compound  space group  system  method  remark  result
SnSSe  -  sheet, +6% biaxial strain in its plane  PBE  doubtful  electron affinity 5.35 eV
B1 SeY  -  biaxially strained by -1% in the (001) plane  PBEsol  -  lowest optical phonon at the zone centre (negative if imaginary) 209.8 cm⁻¹
Ga6N5P  P31m, No. 157  -  PBEsol  -  volume 12.6 Å³/atom
Li2H6SeSO10  P1  +0.8% biaxial strain in the (010) plane  r2SCAN+D3(BJ)-ATM  doubtful: this method may have relaxed the cell to another structure than the given one  mean electron mass 0.83 m_e